First-principles data

crystal & symmetry & method & compression modulus [GPa] \\
\hline
Ag2Ge2Sb2Se5S & Pc, no. 7 & r²SCAN & 27 \\
beta′-MoO3 & - & r2SCAN+U & 35 \\
Y9HgTaMo5O32 & P2, no. 3 & GGA-PBEsol & 120 \\
YAlS3 & Pnma, no. 62 & r2SCAN+rVV10 & 93 \\